Calculated properties

Crystal  System  Theory  Remark  Result
2-atom platinum cluster on an unsupported MoS2 monolayer with one out of 16 upper-layer S atoms missing  most stable of the structures adsorbed flat  r²SCAN+rVV10  the flat form isn't level  smallest Pt-Pt separation within the cluster 2.63 Å; nearest-neighbour distance to surface S 2.12 Å; net atomic charge summed over the cluster, Bader method -0.44 e; net Hirshfeld spin moment of the cluster 0.0 μB; metal–support adhesion energy of the whole cluster, with the free cluster held in its adsorbed shape (positive if bound) 6.33 eV
C_O near the a-SiO2/a-InGaZnO4 interface (model 2)  4.0 angstroms inside the InGaZnO4 (amorphous) from interface 1  TASK  one site in one model; a metastable level in HSE06; the glass itself may hold the carrier; the same calculation in HSE06 missed its lab check  -1/-2 trap level above the valence band edge of amorphous InGaZnO4 1.75 eV